According to LC-ωPBE-D3(BJ)/SMD//B3LYP-D4 with no outer waters, the aqueous conversion of [WO(C2O4)(OH)2(H2O)] (distorted octahedral, singlet, ligand bound by 2 carboxyl O) to [WO(C2O4)(OH)2] (square pyramidal, singlet, ligand bound by 2 carboxyl O) (balanced by liquid water; ligand, in any protonation state: oxalate) (remark: not checked against measurements) has a ΔG⦵ at 25 °C of 22.7 kJ/mol. At the r2SCAN-D4/SMD//B3LYP-D4 with no outer waters level, the aqueous conversion of [Pb(C3H4N2)(OH)(H2O)2]⁺ (seesaw, singlet, ligand bound by 1 ring N, protonated at ring N) to [Pb(C3H3N2)(H2O)3]⁺ (seesaw, singlet, ligand bound by 1 ring N) (balanced by liquid water; ligand, in any protonation state: imidazole) (remark: not checked against measurements) shows a ΔG⦵ at 25 °C of 22.5 kJ/mol. At the r2SCAN-D4/SMD//B3LYP-D4 with no outer waters level, the aqueous conversion of [Cd(SO4)(H2O)5] (octahedral, singlet, ligand bound by 1 sulfuryl O) to [Cd(SO4)(H2O)4] (trigonal bipyramidal, singlet, ligand bound by 1 sulfuryl O) (balanced by liquid water; ligand, in any protonation state: sulfate) (remark: not checked against measurements) shows a ΔG⦵ at 25 °C of 17.4 kJ/mol. According to ωB97M-V/SMD//B3LYP-D4 with no outer waters, the aqueous conversion of [BiCl3(H2O)3] (octahedral, singlet) to [BiCl3(H2O)2] (square pyramidal, singlet) (stoichiometry completed with H₂O(l)) (remark: not checked against measurements) has a ΔG⦵ at 25 °C of -11.0 kJ/mol.